DFT results

Zn2Cu7Ca3 [R-3m] | r2SCAN | G: 25.6 GPa | tensile modulus: 69.5 GPa | Poisson's ratio ν: 0.36 | mass density: 5.92 g cm⁻³ | hydrostatic bulk modulus: 80.0 GPa | universal anisotropic index: 0.39
AgPdSc2 [P4/mmm] | r2SCAN | G: 34.2 GPa | tensile modulus: 92.4 GPa | Poisson's ratio ν: 0.35 | mass density: 6.69 g cm⁻³ | hydrostatic bulk modulus: 103 GPa | universal anisotropic index: 0.22